First-principles data

Calculations on layered hexagonal (held flat) ZnO with Mg on 50% of the cation sites (clamped to the wurtzite phase's (0001) plane at +1% biaxial strain, one quasi-random Zn24Mg24O48 cell) with HSE06 on r2SCAN+rVV10 geometries (remark: not checked against measurements) yield a VBM relative to the wurtzite film's VBM (anion-aligned) of 0.25 eV and a conduction-band edge referenced to that of the wurtzite film, with anion-site alignment of 0.56 eV.

Calculations on an In atom (bonded to 5 O; to 6 O without the defect; 2.55 Å from the defect) at interstitial H (charge -1; as a hydroxyl; nearest metals In at 2.6 Å, In at 2.6 Å, In at 2.8 Å, In at 2.9 Å and In at 3.0 Å) in amorphous oxide with a metal composition of In:Ga:Zn = 10:1:1 with HSE06 on r2SCAN geometries (remark: such values missed their lab check, which had only other elements; a learned potential made the glass; it may ionize in a larger cell; metals trap two of the electrons, and in HSE06 such forms are almost never as stable as charge +1; includes a lasting rearrangement of the glass) yield a ¹¹⁵In nuclear quadrupole coupling constant (C_Q) of -146 MHz.

Calculations on an ordered monolayer of the thiol C10H5F17S (R-SH → RS* + ½ H2, R = 1H,1H,2H,2H-perfluorodecyl) on adsorbate-free Ta(110) surface (molecules packed at 2.61 per nm², 1 to a cell) with BEEF-vdW on rev-vdW-DF2 geometries (remark: this kind of calculation missed its lab check; such changes were mostly too negative) yield a Φ_coated − Φ_uncoated of -0.69 eV.

With r²SCAN, we obtain for an oxygen vacancy in a stack of a-ZrO2 between two TiN(001) electrodes (2.3 Å from the outermost atomic plane of the electrode at interface 2, coordinated by 1 Ti and 3 Zr, 8.6×10¹³ cm⁻²) (remark: one site in one model; the defect moves or rebonds away from this site; includes a wider rearrangement of the stack; not checked against measurements) an E_f at the electrode's EF (O2 molecule reference) of 5.52 eV, a gettering energy of this site's O into interior interstitial sites of the electrode (negative = favorable) of 7.14 eV, a scavenging energy for moving this site's O into an existing N vacancy in the electrode (negative = favourable) of 0.90 eV and an O transfer energy from this site to the nearer interface (negative = favourable) of 0.75 eV.

Calculations on removal of one neutral iodine atom from GaOI⁺ in vacuum to leave GaO⁺ with ωB97M-V//ωB97X-D3(BJ) (remark: not checked against measurements; unsure, as CCSD(T) disagrees) yield an E_diss at 0 K of 2.65 eV.

With HSE06 (partly with r2SCAN force constants) + T-matrix and Boltzmann transport, we obtain for chlorine replacing nitrogen (Cl_N) in boron nitride (BN) in F-43m (net charge +2 per defect, number density 1 x 10^20/cm^3, scattering by free charge carriers excluded) (remark: the same calculation in r2SCAN missed its lab check on dopants that give free carriers; the defect's scattering is probably a little low; from a small supercell, whose images affect the defect strongly) a kL (T = 300 K, boundary scattering length 20 nm) of 56.8 W/m-K, a kL (T = 300 K, boundary scattering length 100 nm) of 139 W/m-K and a kL (T = 300 K, boundary scattering length 1000 nm) of 276 W/m-K.

Calculations on SiHMe3 adsorbed on TiN(111), with a full layer of O in the places of the next N, and H on one O in three (intact molecule, surface coverage 1.08 nm^-2) with r2SCAN+rVV10 (remark: an idealized termination) yield a shortest nonbonded H···H distance between adsorbate and surface of 2.05 Å.

With PBEsol + Landauer transport, we obtain for Si at the Σ3(111)[1-10] symmetric tilt CTB of fcc Cu (dopant on Cu site, 6.02 dopant atoms/nm²) (remark: the same calculation in r2SCAN missed its lab check on pure metals' clean boundaries; the solute hardly binds there; the solute's site lies off the boundary plane; may not be converged) a ΔRA relative to the clean boundary of 0.176 fΩ m², a specific resistance (resistance × area) of 0.203 fΩ m², a ⟨R⟩, average electron reflection probability of 18.5 % and a specific Landauer conductance (per unit area) of 0.9092 ×10¹⁵ S/m².

With r2SCAN + Landauer transport, we obtain for the C40 VSi2(0001)/F/C40 VSi2(0001) junction with 7 F atoms/nm² (stack order bottom → top, close-packed rows ∥) (remark: this method missed its lab check on sharp joins of pure metals; an idealized interface; its magnetic state is unsure; a lower structure may exist) a spin-up RA product of 13.6 fΩ m² and a spin-down RA product of 16.8 fΩ m².

With r²SCAN, we obtain for an In atom (neighbours O at 2.07, 2.10, 2.11, 2.12 and 2.24 Å; nearest metal Ga at 2.84 Å; 5.09 Å from the defect) at an O vacancy (charge +1; the missing O was bonded to 1 In and 2 Ga; nearest metals In at 1.8 Å, Ga at 1.8 Å, Ga at 2.8 Å, Ga at 3.2 Å and Zn at 3.6 Å) in amorphous InGaZnO4 of low density (4.75 g/cm³) (remark: not checked against measurements; a learned potential made the glass; this method's Ga and In couplings were 30 to 70% too small in two measured radicals; the isotropic part lacks core polarization; this form is never the stable one in HSE06) an A_iso(¹¹⁵In) of 225 MHz, a weakest principal hyperfine coupling to the indium-115 nucleus of 219 MHz, a principal ¹¹⁵In hyperfine coupling constant of intermediate magnitude of 219 MHz and a principal value of A(¹¹⁵In) with the largest magnitude of 237 MHz.

With r2SCAN with semicore states, we obtain for an O atom (bonded to 4 Ga at 1.91 to 2.23 Å) in amorphous Ga2O3 (defect-free, quenched sample 2) (remark: such values missed their lab check; a learned potential made the glass) a ¹⁷O quadrupole coupling C_Q (eQV_zz/h) of -2.10 MHz.

With r2SCAN+rVV10, we obtain for the reaction Ga(CH3)3(g) + H* → Ga(CH3)2* + CH4(g) (exchange with a surface group; the molecule's C atom bonds to the surface group's H atom, and the rest of the molecule stays on the surface) at a surface Al atom on H-covered AlN(0001) (H on three top atoms in four, 1.00 nm² cell) (remark: not checked against measurements; other bonds change too; the product isn't quite the equation's) a reverse activation energy from the adsorbed products of 1.35 eV.

With RPBE//rev-vdW-DF2, we obtain for the reaction CHCOH* → CCOH* + H* on Ru(0001) (remark: not checked against measurements) an energy of reaction with all species adsorbed separately of 0.06 eV.

Calculations on the gas-phase dissociative ionization e⁻ + OsOF2 → OsOF⁺ + F + 2 e⁻ with PBE0-D3(BJ)//ωB97X-D3(BJ) (remark: not checked against measurements; a ground state's spin is unsure) yield a minimum energy thermochemically required for the reaction at 0 K of 14.29 eV.

Calculations on gaseous La(SH)2 (name: bis(sulfanyl)lanthanum) with ωB97X-D3(BJ) yield a distance between the central La atom and a coordinating S atom of 2.657 Å and a S–La–S valence angle of 112 °.

With PBEsol on HSE06 geometries, we obtain for an oxygen divacancy (V_O–V_O) in HZO (HfZrO4) in Pc (polar orthorhombic phase, Hf and Zr in alternate (001) planes, charge -1, spin 1/2, on the O site with 2 Hf and 2 Zr at a mean 2.19 Å and the O site with 2 Hf and 2 Zr at a mean 2.19 Å, about C1 symmetry, nucleus: Zr with 6 O at 2.09 to 2.33 Å, 3.44 Å from the atom with the most spin) (remark: hardly checked against measurements for such a metal; this charge is never the stable one; the orbital term is left out, and may be large; the isotropic part lacks core polarization) a ⁹¹Zr anisotropic hyperfine coupling constant b (A∥ = a + 2b) of 2.40 MHz.

Calculations on rock salt hafnium nitride with rev-vdW-DF2 yield a phonon cutoff frequency ν_max, excluding LO–TO splitting of 526 cm-1, a zero-point vibrational energy (ZPVE) of 0.058 eV atom⁻¹ and a phonon entropy at 298 K per mole of formula units of 46.3 J/(mol K).

Calculations on SrCd2 in Imma (r2SCAN-optimized geometry with lattice parameters a < b < c) with PBEsol + Boltzmann transport with a constant relaxation time (remark: the same calculation in r2SCAN missed its lab check on Hall coefficients for a constant mean free path) yield an ordinary RH at 295 K (H ∥ a, low-field limit, negative if electron-like) of -2.69 ×10⁻¹⁰ m³/C, a low-field Hall coefficient R0 for H ∥ b at T = 295 K of 6.42 ×10⁻¹⁰ m³/C, a low-field ordinary Hall coeff. (295 K, B ∥ c, n-type negative) of 1.37 ×10⁻¹⁰ m³/C and an ordinary Hall coefficient R0 in the weak-field limit at 295 K, averaged over directions (negative for electron-like carriers) of 1.70 ×10⁻¹⁰ m³/C.

With r²SCAN, we obtain for V_O in amorphous In-Zn-O (In:Zn = 5:1 at. ratio) (averaged over samples, EF at the CBM, relative to ½O2) (remark: a learned potential made the glass; not checked against measurements) a ΔEf of the most stable configuration among the sites, q = +2 of 1.00 eV and a ΔEf of the most stable configuration among the sites, q = 0 of 2.54 eV.

Calculations on copper replacing silicon (Cu_Si) in low quartz (silica) (spin-polarized, total moment 3 μB at charge state 0 and 2 μB at charge state -1) with HISS (remark: such values missed their lab check) yield a vertical luminescence energy for conduction-band electron capture, initial defect charge 0 of 5.68 eV, an optical ionization energy (vertical) for electron detrapping from charge -1 of 7.68 eV, a vertical transition energy for radiative hole capture, initial charge state -1 of 1.29 eV and a vertical valence-band-to-defect transition energy, initial charge 0 of 3.30 eV.

With ωB97M(2)//PBE0-D3(BJ), we obtain for the gas-phase reaction Al(NMe2)3 + H2O → Al(NMe2)2(OH) + HNMe2 (remark: not checked against measurements; the reactants first form a complex; the barrier from the reactants' complex may be much higher) a one-step activation enthalpy at 298 K relative to the separated reactants of -45.5 kJ/mol.

With DD-RSH-CAM, we obtain for an interstitial tantalum atom (Ta_i) in zinc blende ZnSe (remark: a lower state may be missing; this method missed its lab check on levels) a ZPL energy for hole capture by the +1 charge state of 2.46 eV, a structural relaxation energy after a defect of charge +1 captures a hole of 0.39 eV, an average phonon energy ⟨ħω⟩ for hole trapping at a defect of charge +1 of 21 meV, a S (Huang–Rhys, lower bound) for h⁺ capture at q = +1 of 18.4, a classical hole capture barrier (q = +1) of 2.77 eV and a luminescence peak if a centre of charge +1 captures a hole radiatively of 2.07 eV.

With r2SCAN molecular dynamics, we obtain for one impact of a neutral 15 eV He atom on adsorbate-free W(100) (normal impact, in-plane distance from the aim point 1.45 Å for outermost-layer W and 1.35 Å for W at depth 1.5 Å, sample at 0 K, depths referenced to the topmost host atom, negative outward) (remark: one trajectory, not a mean) a substrate kinetic energy Ek at 0.5 fs of 0.00 eV, a substrate kinetic energy Ek at 2.9 fs of 0.00 eV, a substrate kinetic energy Ek at 5.3 fs of 0.00 eV, a substrate kinetic energy Ek at 7.8 fs of 0.00 eV, a substrate kinetic energy Ek at 10.4 fs of 0.01 eV and a substrate kinetic energy Ek at 13.2 fs of 0.03 eV.

With HSE06-D3//r2SCAN+rVV10, we obtain for AlMe2Cl adsorbed on hydroxylated monoclinic ZrO2(-111), with 2.3 terminal OH, 2.3 bridging OH and 2.3 H2O per nm² (coverage 0.75 per nm², intact) (remark: not checked against measurements; a bond of the surface opens) a ΔE_ads relative to ½ [Al(CH3)2Cl]2(g) of -1.65 eV.